First-principles data

CuMg2V2O8 (P2_1/c) by DFT-r2SCAN -> vibrational free energy (50 K) 75 meV/atom, vibrational free energy (100 K) 74 meV/atom, vibrational free energy (200 K) 67 meV/atom, vibrational free energy (298 K) 53 meV/atom, vibrational free energy (600 K) -24 meV/atom, vibrational free energy (1000 K) -180 meV/atom
BiSF (Pnma) by r2SCAN+rVV10 -> rms displacement at 298 K (F, a) 0.118 Å, rms displacement at 298 K (F, b) 0.100 Å, rms displacement at 298 K (F, c) 0.128 Å
TaSb3O8 (Pc) by DFT-r2SCAN -> powder d 2.19 pm/V, largest d with pump and harmonic polarised alike 3.35 pm/V, Miller ratio 0.034 pm/V
InSiTe3 (C2/m) by r2SCAN+SOC (remark: The undoped crystal's own electrons and holes change the coefficient by 10 μV/K or more up to 10¹⁸ per cm³ at 600 K and up to 10¹⁹ at 900 K, and the second set's often at heavier doping and lower temperature too. Those values, of which some even have their sign reversed, hang on the gap, and on giving electrons and holes the same relaxation time. r2SCAN usually makes a gap too narrow. HSE06 gives these bands a gap of 0.91 eV) -> undoped Seebeck coefficient (best conducting, 600 K) -38 μV/K, undoped Seebeck coefficient (best conducting, 900 K) -109 μV/K, undoped Seebeck coefficient (second, 600 K) 224 μV/K, undoped Seebeck coefficient (second, 900 K) 62 μV/K, undoped Seebeck coefficient (third, 600 K) -392 μV/K, undoped Seebeck coefficient (third, 900 K) -276 μV/K